DFT (r2SCAN) gives a Ga atom (bonded to 4 O; 3.34 Å from the defect) at an O vacancy holding one H (charge -1; as H on metal; the missing O was bonded to 2 Ga and 1 Zn; nearest metals Zn at 1.7 Å, Ga at 1.7 Å, Ga at 2.1 Å, Zn at 3.4 Å and Ga at 3.5 Å) in amorphous oxide of Ga and Zn in the atomic ratio 1:1 (remark: not checked against measurements; a learned potential made the glass; metals trap two of the electrons; without the cell's charged background, about 0.2 eV higher per unit of positive charge; with the core hole its sign may differ) an initial-state Ga 1s binding-energy shift (relative to its element's mean in the defect-free film) of 0.11 eV and an initial-state Ga 1s binding-energy shift (relative to the same atom without the defect) of -0.01 eV.
DFT (r2SCAN) predicts that a Ga atom (bonded to 5 O; 3.69 Å from the defect) at interstitial H (charge -1; as H on metal; nearest metals Ga at 1.5 Å, Ga at 2.6 Å, Ga at 2.7 Å, In at 2.8 Å and Ga at 3.1 Å) in amorphous In-Ga oxide (In:Ga = 1:5) (remark: not checked against measurements; a learned potential made the glass; usually not the lowest form at this charge; includes a lasting rearrangement of the glass; without the cell's charged background, about 0.2 eV higher per unit of positive charge; with the core hole its sign may differ) has an initial-state Ga 1s binding-energy shift (relative to its element's mean in the defect-free film) of -0.17 eV and an initial-state Ga 1s binding-energy shift (relative to the same atom without the defect) of -0.04 eV.
DFT (r2SCAN) gives a Ga atom (bonded to 4 O; 3.30 Å from the defect) at interstitial H (charge -1; as H on metal; nearest metals Zn at 1.6 Å, Zn at 1.7 Å, Zn at 2.8 Å, Zn at 3.1 Å and Zn at 3.2 Å) in amorphous oxide of Ga and Zn in the atomic ratio 1:5 (remark: not checked against measurements; a learned potential made the glass; usually not the lowest form at this charge; includes a lasting rearrangement of the glass; without the cell's charged background, about 0.2 eV higher per unit of positive charge; with the core hole its sign may differ) an initial-state Ga 1s binding-energy shift (relative to its element's mean in the defect-free film) of 0.21 eV and an initial-state Ga 1s binding-energy shift (relative to the same atom without the defect) of 0.02 eV.
DFT (r2SCAN) gives a Ga atom (bonded to 5 O; 2.45 Å from the defect) at interstitial H (charge +1; as a hydroxyl; nearest metals Ga at 2.4 Å, Ga at 2.4 Å, Ga at 2.5 Å, Ga at 2.5 Å and Ga at 2.6 Å) in amorphous Ga2O3 (remark: not checked against measurements; a learned potential made the glass; without the cell's charged background, about 0.2 eV higher per unit of positive charge; with the core hole its sign may differ) an initial-state Ga 1s binding-energy shift (relative to its element's mean in the defect-free film) of 0.36 eV and an initial-state Ga 1s binding-energy shift (relative to the same atom without the defect) of 0.49 eV.
DFT (r2SCAN) predicts that a Ga atom (bonded to 5 O; 3.15 Å from the defect) at an O vacancy holding two H (charge +2; as one H on metal and a hydroxyl; the missing O was bonded to 3 Ga; nearest metals Ga at 1.6 Å, Ga at 2.6 Å, Ga at 3.0 Å, Ga at 3.3 Å and Ga at 3.3 Å) in amorphous oxide of Ga and Zn in the atomic ratio 5:1 (remark: not checked against measurements; a learned potential made the glass; without the cell's charged background, about 0.2 eV higher per unit of positive charge; with the core hole its sign may differ) has an initial-state Ga 1s binding-energy shift (relative to its element's mean in the defect-free film) of 0.49 eV and an initial-state Ga 1s binding-energy shift (relative to the same atom without the defect) of 0.29 eV.
DFT (r2SCAN) gives a Ga atom (bonded to 4 O; 3.67 Å from the defect) at an O vacancy (charge +2; the missing O was bonded to 3 In and 1 Ga; nearest metals In at 2.1 Å, Ga at 2.4 Å, In at 2.5 Å, In at 2.7 Å and Ga at 3.3 Å) in amorphous In-Ga oxide (In:Ga = 3:1) (remark: not checked against measurements; a learned potential made the glass; without the cell's charged background, about 0.2 eV higher per unit of positive charge; with the core hole its sign may differ) an initial-state Ga 1s binding-energy shift (relative to its element's mean in the defect-free film) of 0.64 eV and an initial-state Ga 1s binding-energy shift (relative to the same atom without the defect) of 0.43 eV.
DFT (r2SCAN) predicts that a Ga atom (neighbours O at 1.84, 1.86, 1.97 and 2.06 Å; H at 1.66 Å; nearest metal In at 3.20 Å; 1.66 Å from the defect) at an O vacancy with one H 3.9 Å away (charge -1; as H on metal; the missing O was bonded to 1 In, 2 Ga and 1 Zn; the metals nearest to the vacant site are Ga at 1.8 Å, In at 2.0 Å, In at 2.2 Å, Zn at 2.5 Å and In at 3.2 Å) in amorphous In-Ga-Zn oxide (In:Ga:Zn = 1:2:1) (remark: not checked against measurements; a learned potential made the glass; the structure isn't a minimum in HSE06; metals trap two of the electrons, and in HSE06 such forms are almost never as stable as charge +1; without the cell's charged background, about 0.2 eV higher per unit of positive charge; with the core hole its sign may differ) has an initial-state Ga 1s binding-energy shift (relative to its element's mean in the defect-free film) of -0.12 eV and an initial-state Ga 1s binding-energy shift (relative to the same atom without the defect) of -0.24 eV.
DFT (r2SCAN) gives a Ga atom (bonded to 4 O; to 5 O without the defect; 2.49 Å from the defect) at an O vacancy holding one H (charge +1; as H on metal; the missing O was bonded to 2 In and 2 Ga; nearest metals Ga at 1.9 Å, In at 2.1 Å, In at 2.3 Å, Ga at 2.5 Å and Ga at 3.7 Å) in amorphous oxide of In and Ga in the atomic ratio 1:2 (remark: not checked against measurements; a learned potential made the glass; the structure isn't a minimum in HSE06; without the cell's charged background, about 0.2 eV higher per unit of positive charge; with the core hole its sign may differ) an initial-state Ga 1s binding-energy shift (relative to its element's mean in the defect-free film) of 0.42 eV and an initial-state Ga 1s binding-energy shift (relative to the same atom without the defect) of 0.24 eV.
DFT (r2SCAN) gives a Ga atom (neighbours O at 1.82, 1.82 and 1.91 Å; H at 1.58 Å; nearest metal Zn at 2.59 Å; 1.58 Å from the defect) at an O vacancy holding one H (charge -1; as H on metal; the missing O was bonded to 1 Ga and 3 Zn; nearest metals Zn at 1.7 Å, Ga at 1.9 Å, Zn at 1.9 Å, Zn at 2.0 Å and Zn at 3.5 Å) in amorphous Ga-Zn oxide (Ga:Zn = 1:2) (remark: not checked against measurements; a learned potential made the glass; it may ionize in a larger cell; metals trap two of the electrons, and in HSE06 such forms are almost never as stable as charge +1; without the cell's charged background, about 0.2 eV higher per unit of positive charge; with the core hole its sign may differ) an initial-state Ga 1s binding-energy shift (relative to its element's mean in the defect-free film) of -0.33 eV and an initial-state Ga 1s binding-energy shift (relative to the same atom without the defect) of -0.15 eV.
DFT (r2SCAN) gives a Ga atom (bonded to 4 O; to 5 O without the defect; 2.45 Å from the defect) at an O vacancy holding two H (charge 0; as two H on metals; the missing O was bonded to 2 Ga and 1 Zn; nearest metals Ga at 1.8 Å, Ga at 2.4 Å, Zn at 2.6 Å, Ga at 3.0 Å and Ga at 3.6 Å) in a-InGaZnO (In:Ga:Zn = 1:4:1) (remark: not checked against measurements; a learned potential made the glass; includes a lasting rearrangement of the glass; with the core hole its sign may differ) an initial-state Ga 1s binding-energy shift (relative to its element's mean in the defect-free film) of 0.46 eV and an initial-state Ga 1s binding-energy shift (relative to the same atom without the defect) of 0.33 eV.
DFT (r2SCAN) predicts that a Ga atom (bonded to 4 O; to 5 O without the defect; 2.11 Å from the defect) at an O vacancy (charge +2; the missing O was bonded to 2 In and 1 Ga; nearest metals Ga at 2.1 Å, In at 2.2 Å, In at 2.3 Å, In at 3.2 Å and Zn at 3.3 Å) in a-InGaZnO (In:Ga:Zn = 3:1:1) (remark: not checked against measurements; a learned potential made the glass; includes a lasting rearrangement of the glass; without the cell's charged background, about 0.2 eV higher per unit of positive charge; with the core hole its sign may differ) has an initial-state Ga 1s binding-energy shift (relative to its element's mean in the defect-free film) of -0.03 eV and an initial-state Ga 1s binding-energy shift (relative to the same atom without the defect) of 0.07 eV.
DFT (r2SCAN) gives a Ga atom (bonded to 4 O; 3.96 Å from the defect) at an O vacancy (charge 0; the missing O was bonded to 1 In and 2 Ga; nearest metals Ga at 1.6 Å, In at 1.7 Å, Ga at 2.8 Å, Ga at 3.2 Å and Ga at 3.6 Å) in a-InGaZnO (In:Ga:Zn = 2:3:1) (remark: not checked against measurements; a learned potential made the glass; includes a lasting rearrangement of the glass; with the core hole its sign may differ) an initial-state Ga 1s binding-energy shift (relative to its element's mean in the defect-free film) of -0.36 eV and an initial-state Ga 1s binding-energy shift (relative to the same atom without the defect) of 0.03 eV.
DFT (r2SCAN) gives a Ga atom (bonded to 4 O; 3.25 Å from the defect) at an O vacancy with two H 3.4 and 5.8 Å away (charge +2; as one H on metal and a hydroxyl; the missing O was bonded to 2 Ga and 1 Zn; the metals nearest to the vacant site are Ga at 1.7 Å, Ga at 2.0 Å, Zn at 2.2 Å, Ga at 3.3 Å and Zn at 3.4 Å) in amorphous oxide of Ga and Zn in the atomic ratio 2:1 (remark: not checked against measurements; a learned potential made the glass; includes a lasting rearrangement of the glass; without the cell's charged background, about 0.2 eV higher per unit of positive charge; with the core hole its sign may differ) an initial-state Ga 1s binding-energy shift (relative to its element's mean in the defect-free film) of 0.09 eV and an initial-state Ga 1s binding-energy shift (relative to the same atom without the defect) of 0.19 eV.
DFT (r2SCAN) predicts that a Ga atom (bonded to 5 O; to 4 O without the defect; 2.42 Å from the defect) at interstitial H (charge -1; as a hydroxyl; nearest metals Ga at 2.4 Å, In at 2.5 Å, In at 2.6 Å, Ga at 3.1 Å and In at 3.2 Å) in amorphous oxide of In and Ga in the atomic ratio 1:1 (remark: not checked against measurements; a learned potential made the glass; metals trap two of the electrons, and in HSE06 such forms are almost never as stable as charge +1; includes a lasting rearrangement of the glass; without the cell's charged background, about 0.2 eV higher per unit of positive charge; with the core hole its sign may differ) has an initial-state Ga 1s binding-energy shift (relative to its element's mean in the defect-free film) of -0.28 eV and an initial-state Ga 1s binding-energy shift (relative to the same atom without the defect) of -0.45 eV.
DFT (r2SCAN) gives a Ga atom (neighbours O at 1.81, 1.82, 1.84 and 1.91 Å; nearest metal In at 2.98 Å) in amorphous In-Ga-Zn oxide (In:Ga:Zn = 3:2:1) (defect-free, quenched sample 8) (remark: not checked against measurements; a learned potential made the glass) an initial-state Ga 1s binding-energy shift (relative to its element's mean in the defect-free film) of -0.04 eV.
DFT (r2SCAN) predicts that a Ga atom (bonded to 4 O; 2.48 Å from the defect) at interstitial H (charge -1; as H on metal; nearest metals Zn at 1.6 Å, Zn at 1.7 Å, Ga at 2.5 Å, Zn at 2.5 Å and Ga at 3.0 Å) in a-InGaZnO (In:Ga:Zn = 2:1:3) (remark: not checked against measurements; a learned potential made the glass; usually not the lowest form at this charge; without the cell's charged background, about 0.2 eV higher per unit of positive charge; with the core hole its sign may differ) has an initial-state Ga 1s binding-energy shift (relative to its element's mean in the defect-free film) of -0.43 eV and an initial-state Ga 1s binding-energy shift (relative to the same atom without the defect) of 0.03 eV.